First-principles data

CsLiCdO2 (C2/m) | N12 (remark: doubtful: it includes the strain energy of another functional's geometry) | ΔEf: -1.23 eV atom⁻¹
MgHfPd2 (Fm-3m) | SOGGA | ΔEf: -0.69 eV atom⁻¹